Calculations on an O atom (bonded to 2 In and 2 Ga at 1.90 to 2.27 Å) in amorphous In-Ga-Zn oxide (In:Ga:Zn = 4:1:1) (defect-free, quenched sample 4) with r2SCAN (remark: such values missed their lab check; a learned potential made the glass) yield an electric quadrupole coupling constant C_Q of the O-17 nucleus of 4.11 MHz and an electric field gradient asymmetry parameter of 0.17. Calculations on the titanium–hydrogen complex (Ti_Si–H_i) in β-Si3N4 (charge 0, spin 1/2, about Cs symmetry, nucleus: Ti with 5 N at 1.91 to 2.54 Å and 1 H at 2.32 Å, part of the defect and with the most spin) with HSE06 (remark: transition-metal guests' couplings missed their lab check; much of the isotropic part may be the PAW potential's error; the orbital term is left out, and may be large) yield a ⁴⁷Ti principal hyperfine coupling constant (smallest in magnitude) of 14.7 MHz, a ⁴⁷Ti principal hyperfine coupling constant (intermediate in magnitude) of 39.2 MHz, a principal titanium-47 hyperfine parameter of greatest magnitude of 67.3 MHz and a core spin-polarisation contribution to the ⁴⁷Ti Fermi contact term of 54.0 MHz. Calculations on the electron-induced heterolytic cleavage MoCl4 → MoCl3⁺ + Cl⁻ in the gas phase with ωB97M-V//ωB97X-D3(BJ) (remark: not checked against measurements) yield a thermodynamic energy threshold E_thr at 0 K of 8.82 eV. With HSE06, we obtain for substitutional erbium in diamond (C) (remark: not checked against measurements) a q_min (lowest stable charge state) of -1 e. Calculations on an O atom (neighbours Ga at 1.89 Å (which has 4 O), In at 2.07 Å (4 O), In at 2.30 Å (6 O); 2.07 Å from the defect) at an O vacancy (charge +2; the missing O was bonded to 4 In; nearest metals In at 2.1 Å, In at 2.2 Å, In at 2.6 Å, In at 2.9 Å and In at 3.5 Å) in a-InGaZnO (In:Ga:Zn = 2:1:1) (broadening of 1 eV, energy axis shifted so the ZnO peak matches experiment) with LAK with a full core hole on r²SCAN geometries (remark: such values missed their lab check; a learned potential made the glass) yield an onset energy of the oxygen K-edge NEXAFS spectrum at the 0.25 Mb level of 531.28 eV, a normalized first moment of the O K-edge XAS spectrum over 528–548 eV of 537.90 eV, an energy of the 1st of 3 peaks in the oxygen K-edge X-ray absorption spectrum of 533.3 eV, an O K-edge XAS peak position (peak 2 of 3) of 536.7 eV and an energy of the 3rd of 3 absorption maxima at the oxygen K edge of 538.7 eV. Calculations on dissociative electron attachment to gas-phase BBr2(SH) forming SH⁻ and BBr2 with PBE0-D3(BJ)//ωB97X-D3(BJ) (remark: not checked against measurements) yield a thermodynamic energy threshold E_thr at 0 K of 2.20 eV. Calculations on the initial uptake of bis(ethylcyclopentadienyl)ruthenium after the inhibitor (dimethylamino)trimethylsilane (100 Pa; a layer with a one-molecule gap in each cell wherever it stays, which leaves SiOCH with none) on TiN(111), with a full layer of O in the places of the next N, and H on one O in three versus methylated amorphous SiO2 (a model of SiOCH), with 2.8 Si-CH3 and 1.4 OH per nm² (partial pressure of the precursor: 10 Pa) with transition-state theory on optB88-vdW//r²SCAN+rVV10 (no better than guessing on published processes) (remark: r2SCAN+rVV10 missed its lab check on sticking probabilities; first steps on ideal surfaces, not a film's selectivity; one patch of a glass that a learned potential made; the slab may have a lower form; this approach missed its lab check on selectivity; uptake on SiOCH may be too high; uptake on oxidised TiN is rough) yield a decimal log of the ratio of uptake rates on oxidized TiN and on SiOCH at 250 °C of 3.9 and a decimal log of the ratio of uptake rates on oxidized TiN and on SiOCH at 350 °C of 2.5. With DD-RSH-CAM, we obtain for molybdenum on the lithium site in ferroelectric LiTaO3 (remark: less sure for a partly filled d or f shell) a (4+/3+) thermodynamic transition level above the valence band edge of 3.27 eV, a (4+/3+) thermodynamic transition level below the conduction band edge of 3.35 eV, a (3+/2+) thermodynamic transition level above the valence band edge of 3.68 eV, a (3+/2+) thermodynamic transition level below the conduction band edge of 2.94 eV, a (2+/+) thermodynamic transition level above the valence band edge of 5.29 eV and a (2+/+) thermodynamic transition level below the conduction band edge of 1.33 eV.